Task: estimate the PBEsol on HSE06 geometries result for a defect pair of substitutional La on the Hf site and substitutional P on the Si site (La_{Hf}–P_{Si}) in hafnium orthosilicate [I4_1/amd] (charge +1, spin 1/2, about C2v symmetry, nucleus: Hf with 8 O at 2.08 to 2.34 Å, 2.15 Å from the atom with the most spin, mean of 2 alike) (remark: not a gapped ground state in this method; the isotropic part lacks core polarization).
Answer: isotropic ¹⁷⁷Hf hyperfine coupling a -5.26 MHz and axial ¹⁷⁷Hf hyperfine coupling b (A∥ = a + 2b) 1.25 MHz

Task: estimate the r²SCAN ΔSCF on r²SCAN+rVV10 geometries result for an I atom (bonded to Al; accepting 2 H bonds from O; one of 3 alike) of intact adsorbed AlI3 on (0001)-oriented α-Al2O3 with its surface hydroxylated to 15.3 bridging OH per nm² (surface coverage 0.73 nm⁻²) (remark: not checked against measurements).
Answer: core-level I 3d5/2 binding-energy shift (relative to I bonded to Al in gaseous AlI3) -3.82 eV, initial-state part of the I 3d5/2 shift (relative to I bonded to Al in gaseous AlI3) -2.84 eV and final-state (screening) part of the I 3d5/2 shift (relative to I bonded to Al in gaseous AlI3) -0.98 eV

Q: What does RPBE//rev-vdW-DF2 give for the surface step H2* → 2 H* over Si-terminated NiSi2(111) carrying 13.0 Si per nm² (1.15 nm² of surface per periodic cell) (remark: the surface itself rearranges)?
A: The activation barrier from the adsorbed reactant is 0.75 eV, the reverse activation barrier from the separately adsorbed products is 1.30 eV and the energy of the transition state relative to the gas-phase reactant is 0.77 eV.

Q: What does r²SCAN+rVV10 give for a short-circuited TiN(001)/PbZr0.5Ti0.5O3(001)/TiN(001) heterostructure with PbZr0.5Ti0.5O3 in the tetragonal P4mm phase (16 cation planes thick, ending in (Zr,Ti)O2 below and PbO above, ordered alloy, rock-salt TiN strained to fit the film, abrupt single-domain model, polarized away from the top interface, planes counted from the interface that the polarization points away from) (remark: not checked against measurements; the electrode is strained by up to 5.5%)?
A: The density of states at the Fermi level in cation plane 1 is 0.14 per eV per cation, the density of states at the Fermi level in cation plane 2 is 0.16 per eV per cation, the density of states at the Fermi level in cation plane 3 is 0.012 per eV per cation, the density of states at the Fermi level in cation plane 4 is 0.076 per eV per cation, the density of states at the Fermi level in cation plane 5 is 0.0048 per eV per cation and the density of states at the Fermi level in cation plane 6 is 0.11 per eV per cation.